Calculations on a vacancy of O next to a vacancy of O in HfO2 (Pca21) (charge -1, spin 1/2, on the O site with 4 Hf at a mean 2.18 Å and the O site with 4 Hf at a mean 2.18 Å, about C1 symmetry, nucleus: Hf with 6 O at 2.09 to 2.33 Å, 3.39 Å from the atom with the most spin) with HSE06 (remark: hardly checked against measurements for such a metal; this charge is never the stable one; the electron may be partly the host's own; the orbital term is left out, and may be large; the isotropic part lacks core polarization) yield a ¹⁷⁷Hf principal hyperfine coupling constant (smallest in magnitude) of -14.6 MHz, an intermediate-magnitude principal value of the ¹⁷⁷Hf hyperfine tensor of -15.9 MHz and a ¹⁷⁷Hf principal hyperfine coupling constant (largest in magnitude) of -20.2 MHz.
With LAK on r²SCAN geometries, we obtain for an O atom (bonded to 2 In and 1 Ga; 2.77 Å from the defect) at an O vacancy holding two H (charge 0; as two H on metals; the missing O was bonded to 1 In, 1 Ga and 1 Zn; nearest metals Ga at 2.0 Å, Zn at 2.2 Å, In at 2.2 Å, Ga at 3.0 Å and Zn at 3.7 Å) in low-density amorphous InGaZnO4 (4.75 g/cm³) (remark: such values missed their lab check; a learned potential made the glass) a nuclear quadrupole coupling constant C_Q of ¹⁷O of 4.15 MHz.
With PBEsol on HSE06 geometries, we obtain for a N antisite on the Al site (NAl) in wurtzite AlN (P6_3mc) (charge -1, spin 1/2, about Cs symmetry, nucleus: N with 4 Al at 1.80 to 2.22 Å, 2.7 Å from the atom with the most spin) an isotropic hyperfine parameter A_iso of ¹⁴N of 2.55 MHz, a nitrogen-14 anisotropic hyperfine parameter (A∥ − a)/2 of 2.15 MHz, an e²Qq/h (¹⁴N) of -0.22 MHz and a Voronoi atomic spin population ρ of 0.039 electrons.
Calculations on the reaction cyclo[C(CH2CH2)CHCHCHCHCH]* + O* → cyclo[C(CHCH2)CHCHCHCHCH]* + OH* on Ru(10-15) with r²SCAN+rVV10//rev-vdW-DF2 (remark: the same calculation in rev-vdW-DF2 missed its lab check; a lower path, on which other bonds change too, may exist) yield an E_act vs. separately adsorbed reactants of 1.55 eV.
With transition-state theory on ωB97M-V//r²SCAN+rVV10, we obtain for the reaction O-H* + SiH2I2 → O-SiH2I* + HI (first ligand exchange) on α-cristobalite SiO2(101) with 4.9 Q3 silanols (single Si-OH) per nm² (1.63 nm² simulation cell) (remark: r2SCAN+rVV10 missed its lab check on barriers) a log₁₀ of the rate of crossing the barrier from the gas, per free site, in s⁻¹, at p = 1 Torr and T = 100 °C of -4.0, a log₁₀ of the rate of crossing the barrier from the gas, per free site, in s⁻¹, at p = 1 Torr and T = 200 °C of -3.2, a log₁₀ of the rate of crossing the barrier from the gas, per free site, in s⁻¹, at p = 1 Torr and T = 300 °C of -2.7, a log₁₀ of the rate of crossing the barrier from the gas, per free site, in s⁻¹, at p = 1 Torr and T = 400 °C of -2.3, a log10 of the rate constant in s⁻¹ from the adsorbed state at 100 °C of 1.7 and a log10 of the rate constant in s⁻¹ from the adsorbed state at 200 °C of 3.8.
With transition-state theory on r²SCAN+rVV10, we obtain for the reaction [C6H6N]* + Ru(tmm)(CO)3 → [C6H6N]Ru(tmm)(CO)2* + CO (Ru(tmm)(CO)3 = tricarbonyl(trimethylenemethane)ruthenium) at a full inhibitor layer of aniline (bound by aniline → C6H6N* + H*; 4.5 per nm²) on clean C54-TiSi2(001) (A = 1.57 nm², P = 10 Pa) (remark: not checked against measurements; from a constrained structure, not a true saddle; the final products' energy is unknown; the slab has a lower form; with estimated vibrations) a log10(r_net / s⁻¹) per site at 150 °C, competing reactions neglected of -74.2, a log10(r_net / s⁻¹) per site at 250 °C, competing reactions neglected of -60.5 and a log10(r_net / s⁻¹) per site at 350 °C, competing reactions neglected of -51.1.
With r²SCAN+rVV10, we obtain for the reaction GeH2(g) → GeH2* (addition to dangling bonds; the Ge atom bridges the two sites) at the two atoms of one dimer (bare Si and bare Si) on Si(001) 2x1 (rest of the surface covered with Cl) (computational cell spanning 2.36 nm^2) a zero-point correction to the reaction energy (from the separated reactants to the product) of 0.15 eV.
With PBE0-D3(BJ)/SMD//B3LYP-D4, we obtain for the hydrolytic cleavage of the Si–H bond in SiH(SiH3)2-H (a cluster representing silicon) in liquid water (associative reaction in pure water with 4 more waters included explicitly) (remark: this method missed its lab check) a free energy of activation ΔG_act (25 °C, max. rise from reactants or any prior minimum) of 111.8 kJ/mol and a decadic logarithm of the Eyring–Polanyi rate per bond in s⁻¹ at 25 °C in neat water of -6.8.
With r²SCAN+rVV10, we obtain for a T-phase (P42/nmc) Hf0.5Zr0.5O2 (112) film with 16 layers of metal ions and vacuum on both sides (indexed with a = 3.6 Å, b = 3.6 Å, c = 5.2 Å, alternating Hf/Zr layers, no adsorbates) (remark: not checked against measurements; it may have no barrier to the lower form; only metastable) a layer-averaged cation Bader charge (cation layer 7 from the surface, mean of top and bottom) of 2.68 e and a layer-averaged cation Bader charge (cation layer 8 from the surface, mean of top and bottom) of 2.68 e.
Calculations on a single W adatom on Mo(110) covered by one pseudomorphic Ag layer with r²SCAN+rVV10 (remark: this method missed its lab check on metal adatoms; the clean slab's structure differs between functionals; the added element's arrangement is assumed) yield an adatom adsorption energy, E_ads = E(slab+atom) − E(slab) − E(atom) of -2.739 eV.
Calculations on a neutral Be atom interacting with a neutral Tc atom in vacuum (lowest state identified, atoms colliding head-on, vs. initial relative kinetic energy) with scalar-relativistic LDA (remark: not checked against measurements) yield a turning-point distance for a collision energy of 1 eV of 1.468 Å, a turning-point distance for a collision energy of 3 eV of 1.374 Å, a turning-point distance for a collision energy of 10 eV of 1.187 Å, a turning-point distance for a collision energy of 30 eV of 0.982 Å, a turning-point distance for a collision energy of 100 eV of 0.751 Å and a turning-point distance for a collision energy of 300 eV of 0.541 Å.